DFT results

At the DFT (r2SCAN) level, a Zn atom (bonded to 4 O; 3.31 Å from the defect) at an O vacancy (charge +2; the missing O was bonded to 1 In and 2 Zn; nearest metals Zn at 1.9 Å, Zn at 2.3 Å, In at 2.4 Å, Zn at 3.3 Å and In at 3.3 Å) in amorphous InGaZnO₄ quenched at 270 K/ps (remark: such values missed their lab check; a learned potential made the glass) shows a C_Q (e²qQ/h) of ⁶⁷Zn of 12.7 MHz and an asymmetry parameter of the nuclear quadrupole interaction of 0.08.